Simulation summary

| crystal | symmetry | functional | result |
|---|---|---|---|
| BaCe2FeS5 | No. 140 | r2SCAN meta-GGA | VBM-referenced center of mass of the occupied Fe 3d partial DOS -3.64 eV; S 3p orbital occupancy per atom 4.8; VBM-referenced center of mass of the occupied S 3p partial DOS -3.39 eV |
| AuGaS2 | No. 166 | r2SCAN meta-GGA | VBM-referenced center of mass of the occupied S 3p partial DOS -3.23 eV |
| CeS2I2 | C2/m | r2SCAN+rVV10 | VBM-referenced center of mass of the occupied I 5p partial DOS -1.56 eV |
| CsAgCeCl6 | No. 163 | r2SCAN+rVV10 | VBM-referenced center of mass of the occupied Ce 4f partial DOS -1.65 eV; Cl 3p orbital occupancy per atom 5.4; VBM-referenced center of mass of the occupied Cl 3p partial DOS -2.26 eV |
| RbLaMgSe3 | No. 63 | r2SCAN+rVV10 | VBM-referenced center of mass of the occupied Se 4p partial DOS -1.26 eV |
| CsLaVSe4 | P21/m | r2SCAN+rVV10 | VBM-referenced center of mass of the occupied V 3d partial DOS -2.68 eV; Se 4p orbital occupancy per atom 4.6; VBM-referenced center of mass of the occupied Se 4p partial DOS -2.85 eV |
| MnGa2SeS3 | P1 | r2SCAN meta-GGA | VBM-referenced center of mass of the occupied Se 4p partial DOS -2.21 eV; S 3p orbital occupancy per atom 4.7; VBM-referenced center of mass of the occupied S 3p partial DOS -2.65 eV |
| Tl3CuMn2Cl8 | No. 164 | r2SCAN+U+rVV10 | VBM-referenced center of mass of the occupied Mn 3d partial DOS -4.21 eV; Cl 3p orbital occupancy per atom 5.6; VBM-referenced center of mass of the occupied Cl 3p partial DOS -3.88 eV |